DFT results

Q: What does HISS give for a N3≡Si• dangling bond near the Si3N4/Al0.25Ga0.75N polar-face interfaces (5.1 Å into the amorphous Si3N4 from interface 2, the N face, (000-1), of Al0.25Ga0.75N against Si3N4, total charge 0, reaction: Si• + HF → Si-F + H) (remark: one path at one site in one model; a higher saddle may be missing; more than one step, with one saddle converged; not checked against measurements)?
A: The ΔETS vs. DB⁰ + HF(g) is 0.27 eV.